[r²SCAN] tetragonal Cu2Ga2IrPdTi2 (P-4m2): Pd quadrupolar coupling constant CQ (absolute value) = 10.0 MHz, highest nuclear quadrupole resonance frequency of palladium = 3.01 MHz, Ga-site Vzz = -1.00 ×10²¹ V/m², electric field gradient asymmetry η at the gallium nucleus = 0.49, Ga quadrupolar coupling constant CQ (absolute value) = 4.14 MHz, highest nuclear quadrupole resonance frequency of gallium = 2.15 MHz
[r²SCAN] orthorhombic GeLaMn2N (Cmcm): Mn quadrupolar coupling constant CQ (absolute value) = 36.2 MHz, highest nuclear quadrupole resonance frequency of manganese = 10.0 MHz, Ge-site Vzz = 2.45 ×10²¹ V/m², electric field gradient asymmetry η at the germanium nucleus = 0.20, Ge quadrupolar coupling constant CQ (absolute value) = 11.6 MHz, highest nuclear quadrupole resonance frequency of germanium = 1.93 MHz
[r2SCAN+U] tetragonal CoLa2O4 (I4/mmm): Co quadrupolar coupling constant CQ (absolute value) = 114 MHz, highest nuclear quadrupole resonance frequency of cobalt = 24.5 MHz
[r²SCAN] MgRuAl4 (Pmma): Ru quadrupolar coupling constant CQ (absolute value) = 47.1 MHz, highest nuclear quadrupole resonance frequency of ruthenium = 14.1 MHz
[r2SCAN+rVV10] trigonal H2IRb3 (P-3m1): I quadrupolar coupling constant CQ (absolute value) = 165 MHz, highest nuclear quadrupole resonance frequency of iodine = 49.4 MHz
[r²SCAN] tetragonal Al8CaNi4 (I4/mmm): Ni quadrupolar coupling constant CQ (absolute value) = 10.4 MHz, highest nuclear quadrupole resonance frequency of nickel = 5.37 MHz
[r²SCAN] tetragonal BaGaIn2Pd2 (P4/mmm): Pd quadrupolar coupling constant CQ (absolute value) = 14.4 MHz, highest nuclear quadrupole resonance frequency of palladium = 4.31 MHz, In-site Vzz = 0.43 ×10²¹ V/m², electric field gradient asymmetry η at the indium nucleus = 0.00, In quadrupolar coupling constant CQ (absolute value) = 8.03 MHz, highest nuclear quadrupole resonance frequency of indium = 1.34 MHz
[r²SCAN] orthorhombic F8HgLi2Mg (Cmmm): Mg quadrupolar coupling constant CQ (absolute value) = 12.5 MHz, highest nuclear quadrupole resonance frequency of magnesium = 3.62 MHz